Al2PAs (P3m1) by GFN1-xTB (tight binding) -> softest optical mode frequency at q = 0 (negative if unstable) 44.47 1/cm
NiGe2SeTe2 (I4/mmm) by PET-OMat-S (machine-learned potential) (remark: not the ground state) -> softest optical mode frequency at q = 0 (negative if unstable) -104.1 1/cm
ZnMg3SeTe3 (No. 156) by PET-OMat-S (machine-learned potential) -> softest optical mode frequency at q = 0 (negative if unstable) 28.13 1/cm
As2Se3, sheet, -1.2% biaxial strain in its plane by r²SCAN -> softest optical mode frequency at q = 0 (negative if unstable) 29.66 1/cm
C2H6Cd (No. 14) by r2SCAN+D3(BJ) -> softest optical mode frequency at q = 0 (negative if unstable) 24.24 1/cm
BiTi2Sb3 (No. 42) by PET-OMAD-S (machine-learned potential) -> softest optical mode frequency at q = 0 (negative if unstable) 78.88 1/cm
RhAgNa2Cl6 (No. 225) by PET-OMAD-S (machine-learned potential) -> softest optical mode frequency at q = 0 (negative if unstable) -93.01 1/cm
NiPd2Mn (No. 123) by PBEsol (remark: not the ground state) -> softest optical mode frequency at q = 0 (negative if unstable) 100.8 1/cm
In4Zr4TiHf (No. 83) by PET-OMat-S (machine-learned potential) -> softest optical mode frequency at q = 0 (negative if unstable) 62.97 1/cm
GaRu2ErC (No. 63) by PET-OMat-S (machine-learned potential) -> softest optical mode frequency at q = 0 (negative if unstable) 76.36 1/cm
SnGe3Se3Te (No. 38) by LDA -> softest optical mode frequency at q = 0 (negative if unstable) 26.29 1/cm
zinc metasilicate (No. 155) by rigid-ion Morse (force field) -> softest optical mode frequency at q = 0 (negative if unstable) 146.1 1/cm